r²SCAN on HSE06 geometries run on ordered Hf0.5Zr0.5O2 (Pc), Hf vacancy (V(Hf)), polar orthorhombic phase, Hf and Zr in alternate (001) planes, charge -3, spin 1/2, about C1 symmetry, nucleus: Zr with 7 O at 2.00 to 2.31 Å, 2.14 Å from the atom with the most spin (remark: this charge is never the stable one; the isotropic part lacks core polarization; in a test radical the isotropic part was over 25% off the all-electron value) finished: ⁹¹Zr anisotropic hyperfine coupling constant b (A∥ = a + 2b) = -0.85 MHz
DD-PBE0 on HSE06 geometries run on monoclinic ZrO2 (P2_1/c), F substitutional on O (F(O)), charge 0, spin 1/2, on the O site with 3 Zr at a mean 2.09 Å, about C1 symmetry, nucleus: Zr with 6 O at 2.09 to 2.29 Å and 1 F at 2.22 Å, with the most spin (remark: hardly checked against measurements for such a metal; the orbital term is left out, and may be large; the isotropic part lacks core polarization) finished: ⁹¹Zr anisotropic hyperfine coupling constant b (A∥ = a + 2b) = -10.6 MHz